Calculated properties

At the DFT (LDA) level, a neutral missing Pb atom (next to 6 S) in rhombohedral ordered PbS0.75Se0.25 (space group R-3m) (32-atom cell, μi = μi(pure element)) (remark: doubtful: it includes the strain energy of another functional's geometry) shows an E_form of 2.52 eV.

At the DFT (PBEsol) level, a film, in (001) orientation, of ZrIr4Sn6 (approximately 10 Å thick, indexed in the unit cell of the ordered structure) shows an electron work function of 4.59 eV.

At the DFT (r2SCAN) level, orthorhombic LiLa2O3H (space group Immm) shows a heat of formation of -2.79 eV atom⁻¹.

According to DFT (LDA), the (11-20) surface of BaNi2Si (space group R-3m) (12.0 Å film) (remark: doubtful: it includes the strain energy of another functional's geometry) has a specific surface energy of 1.52 J m-2.

According to v2-sregTM, a sheet of NbTe2 (space group P-6m2) (1 layer) has a calculated energy band gap of 0.00 eV. In experiments on bulk NbTe2 (C2/m), the band gap is 0 eV (a metal, no gap).

At the hybrid DFT (HSE06) level, tetragonal CaMgY2(110) (space group P4/mmm) (10.6-Å-thick slab) shows an electron work function of 3.10 eV.

At the rev-vdW-DF2 level, an atomically thin sheet of monoclinic NbW4S10 (space group Cm) (1-layer) shows a DOS within ~0.2 eV of EF of 0.260 states/eV per atom.

According to DFT (LDA), an atomically thin sheet of ordered GeS1.5Se0.5 has an electron affinity χ of 6.03 eV.

At the rigid-ion Morse (force field) level, trigonal ordered Sn0.75Si0.25O2 (space group P3m1) shows an average volume per atom of 25.6 Å3/atom.

According to hybrid DFT (HSE06), a neutral missing Sc atom (site 2 of 2) in monoclinic Sc6S5 (space group C2/m) (S-rich case, periodic cell with 33 atoms) (remark: doubtful: it includes the strain energy of another functional's geometry) has an E_form of -2.18 eV.

At the DFT (r2SCAN) level, orthorhombic MgCd2SSe2(001) (space group Immm) (11.7-Å-thick slab) shows a specific surface energy of 0.57 J m-2.

According to DFT (r2SCAN), a neutral V-on-Te antisite in a sheet of Hf2VS4Te2 (27-atom cell) has a DOS within ~0.4 eV of EF of 0.259 states/eV per atom, a DOS spin polarization near EF of 77.48 %, a net spin magnetization integrated over the cell of 10.52 μB and a largest on-site spin moment of 2.898 μB.